Cl-covered Rh(100) at a coverage of 7.0 Cl atoms/nm², starting from the clean surface, reaction 1/2 Cl2(g) → Cl(surface), in-plane supercell area: 1.15 nm2; rev-vdW-DF2//r2SCAN+rVV10 (remark: r2SCAN+rVV10 missed its lab check; r2SCAN+rVV10's magnetism here may be an artefact); average reaction energy from zero to this coverage: -2.12 eV; avg. reaction energy, initial coverage 3.5 nm⁻², final coverage as stated: -1.88 eV